Calculated properties

formula, case, method, zero-point energy difference between transition state and initial state [eV], change in zero-point energy on reaction [eV]
bare W(110), "reaction Et* → CH2=CH2* + H* (ligand's decomposition on a metal; following C2H6 → Et* + H), 1.13 nm² cell", r²SCAN+rVV10, -0.13, -0.12